| compound | space group | system | functional | result |
|---|---|---|---|---|
| cubic Cd<sub>3</sub>ZnS<sub>4</sub> | No. 215 | - | r2SCAN meta-GGA | lowest optical phonon at the zone centre (negative if imaginary) 54.47 cm⁻¹; mean electronic relative permittivity 5.516 |
| monoclinic GeSi<sub>3</sub> | No. 11 | 4.5 GPa | GGA-PBE | lowest optical phonon at the zone centre (negative if imaginary) 57.31 cm⁻¹ |
| rhombohedral Ir<sub>8</sub>GeSi<sub>7</sub> | No. 146 | - | SevenNet-l3i5 (machine-learned potential) | lowest optical phonon at the zone centre (negative if imaginary) 22.02 cm⁻¹ |
| rhombohedral CdHgSSe | No. 160 | -1% [0001] uniaxial strain | Stillinger-Weber (force field) | lowest optical phonon at the zone centre (negative if imaginary) 64.95 cm⁻¹ |